First-principles data

- Zr2Fe [I4/mcm], +1.5% uniaxial strain along [100], other dimensions held: GGA-PBEsol density of states within about 0.2 eV of the Fermi level 1.042 states/eV per atom, energy relative to the unstrained cell 2.401 meV/atom, uniaxial stress, positive in tension 2.683 GPa
- orthorhombic SbBN₂ [Cmm2], at the lattice parameters of AlBN₂: rev-vdW-DF2 density of states within about 0.2 eV of the Fermi level 0.267 states/eV per atom, mean Fermi velocity 3.959 10⁵ m/s
- Ti₂CSn MAX phase, sheared by +2.25% between the [0001] and [1-100] axes: r²SCAN density of states within about 0.2 eV of the Fermi level 0.439 states/eV per atom, energy relative to the unstrained cell 2.311 meV/atom, shear stress 2.243 GPa
- rhombohedral NbW [R-3m]: GGA-PBEsol density of states within about 0.2 eV of the Fermi level 0.881 states/eV per atom
- rhombohedral PbHfCSn [R3m]: r2SCAN+rVV10 density of states within about 0.2 eV of the Fermi level 0.249 states/eV per atom
- hexagonal BaVSe₃ [P6₃/mmc]: GGA-PBE density of states within about 0.2 eV of the Fermi level 0.735 states/eV per atom, spin polarisation near the Fermi level 70.45 %, largest spin moment on one atom 1.130 μB
- rhombohedral MgFeO₃ [R-3]: GGA-PBE (remark: doubtful: the average over energy may be far from the value at the Fermi level itself, and can even change the other way) density of states within about 0.2 eV of the Fermi level 0.592 states/eV per atom
- tetragonal AlCu [P4/mmm], under biaxial strain of -2% in the (110) plane: GGA-PBEsol density of states within about 0.2 eV of the Fermi level 0.298 states/eV per atom, mean Fermi velocity 9.292 10⁵ m/s, energy relative to the unstrained cell 9.080 meV/atom, mean in-plane stress, positive in tension -5.867 GPa